NiSrSiN (P4/nmm), (100) facet, 3.7 Å thick film; HSE06; ionization energy: 2.69 eV
Ga2MoTi3 (P4/mmm), (110) facet, 11.3 Å thick film; SevenNet-0 (machine-learned potential); surface energy: 1.57 J/m²
Cd3Mg3S4Te2 (Cm), neutral Mg self-interstitial (Mg_i), 36-atom supercell; HSE06 (remark: doubtful: a label or description may not fit the structure that was computed); calculated largest Eg near the Fermi energy: 0.757 eV; calculated E_LUMO − E_HOMO: 0.000 eV
Bi2PtSc6 (P31m); HSE06; average DOS within approximately ±0.4 eV of the Fermi level: 0.845 states/eV per atom
Ag5Cu4 (P31m), neutral Ag vacancy (next to 6 Ag and 6 Cu), 27-atom cell; r²SCAN; mean radial shift ⟨Δr⟩ of the defect's first neighbours (negative if inward): -0.059 Å; displacement d_max of the most displaced host atom: 0.176 Å
YMoN3 (P21/m), (010) surface, 3.6 Å film; LDA; calculated direct band gap: 1.438 eV
Sn3Ni2IrLa3 (P-62m), (10-10) facet, 12.8 Å thick film; PBEsol; surface energy: 1.21 J/m²
Mg3STe2 (Imm2); HSE06; unit-cell parameter a: 7.545 Å; b-axis length: 13.17 Å; unit-cell parameter c: 4.370 Å; ρ: 3.380 g/cm^3; average nearest-neighbor distance: 2.573 Å; mean interatomic distance between sulfur and its 4 nearest neighbouring atoms: 2.492 Å
CuPd2Sc3 (P-3m1), (10-10) facet, 8.0 Å thick film; HSE06; work function φ: 3.40 eV
PtSSe (Pm), free-standing 2D crystal, 1-layer slab; PET-OMat-S (machine-learned potential) (remark: doubtful: it includes the strain energy of another functional's geometry); ΔHf: -0.37 eV atom⁻¹
FeCo4Pt6Cu (Pmm2); HISS (remark: doubtful: the cell isn't fully relaxed); magnetic moment: 1.23 μ_B/atom
NbTiZrN3 (C2/c); HSE12s; average DOS within approximately ±0.4 eV of the Fermi level: 0.336 states/eV per atom
AgCu2Al (P4mm), (110) surface, 6.5 Å film; r²SCAN; average nearest-neighbor distance: 2.528 Å; film thickness (nucleus to nucleus): 4.498 Å; shortest nearest-neighbor distance: 2.447 Å
Al9CuMoW (P312), Ga substituting for Al (GaAl) (site 4 of 4), 1 of 27 replaced; HSE06; average DOS within approximately ±0.4 eV of the Fermi level: 0.401 states/eV per atom
ordered In0.25Al0.25Ga0.5As0.5Sb0.5 (Cm); r²SCAN; mean interatomic distance between aluminum and its 4 nearest neighbouring atoms: 2.572 Å; mean interatomic distance between gallium and its 4 nearest neighbouring atoms: 2.584 Å
AlZn2Ba2 (C2/m), (010) facet, 4.9 Å thick film; r²SCAN+SOC (remark: doubtful: it includes the strain energy of another functional's geometry); surface energy: 0.45 J/m²
Al6Ru5 (C2/m), neutral Al-site vacancy (VAl) (6-fold site), 33-atom supercell; r²SCAN; average DOS within approximately ±0.4 eV of the Fermi level: 0.724 states/eV per atom
ordered Ga0.75Al0.25P (P-1), neutral Al-site vacancy (VAl), 32-atom supercell; r²SCAN (remark: doubtful: the moment doesn't fit the electron count, so bands are partly filled on this k-mesh); calculated E_LUMO − E_HOMO: 0.000 eV
CuGeAsS (R3m), (11-20) facet, 5.7 Å thick film; r²SCAN; surface energy: 0.65 J/m²
Al5GaSb6 (R3), neutral antisite Sb on the Ga sublattice (SbGa), relative to the pure elements, supercell of 48 atoms; optB86b-vdW (remark: doubtful: it includes the strain energy of another functional's geometry); defect formation enthalpy ΔHf: 1.65 eV
GaCu2AgSc4 (R-3m), (10-10) facet, 6.7 Å thick film; r²SCAN+D3(BJ); surface energy: 1.77 J/m²
inverse Heusler CoMn2Sb, (110) facet, 4.2 Å thick film; PBEsol+SOC; average DOS within approximately ±0.2 eV of the Fermi level: 0.892 states/eV per atom; largest atomic spin magnetic moment: 3.662 μ_B; largest orbital moment magnitude on any atom: 0.059 μ_B
Zn2MgS2Te (Imm2); HSE06; volume per atom: 23.8 Å^3/atom
Mo8Ta3 (C2/m); r²SCAN; average DOS within approximately ±0.4 eV of the Fermi level: 0.467 states/eV per atom